DFT results

a mean-field microkinetic model on RPBE//rev-vdW-DF2 (worse than guessing on published processes) run on thermal ALD of Ru on Ru(0001) from RuH2(PF3)4, then O2, then H2, doses: 10 Pa for 2 s then 100 Pa for 10 s then 100 Pa for 10 s, with 5 s purges (remark: this model missed its lab check; no growth of Ru; that may be false, as this functional puts deposition too far uphill) finished: net Ru growth per cycle (200 °C) = 0.00 atoms/nm², net Ru growth per cycle (300 °C) = 0.00 atoms/nm²